Simulation summary

With r2SCAN+rVV10, we obtain for initially clean Nb(110) after adsorption of 4.3 N atoms per nm² (surface unit cell of 0.92 nm²) (remark: from a provisional projection) a bond-averaged N-Nb ICOHP for added N atoms with Nb coordination number 5 of -3.75 eV and a mean ICOBI per N–Nb bond, added N with 5 Nb neighbours of 0.55.